First-principles data

[r²SCAN on r²SCAN+rVV10 geometries] hydroxylated monoclinic HfO2(-111), with 2.3 terminal OH and 2.3 bridging OH per nm², surface O atom (bonded to Hf, and to Co of the adsorbate; accepting an H bond from O; 0.1 Å below the adsorbate-free surface's top heavy atom) beside the adsorbed product of the step O-H* + CoCp2 → O-Co(C5H5)* + CpH, coverage 0.76 per nm² (remark: the product may have lower forms; less sure, as electrons probably drifted into a level that the hole pulls down): QTAIM charge of O in the presence of the core hole, including the hole's charge = -0.73 e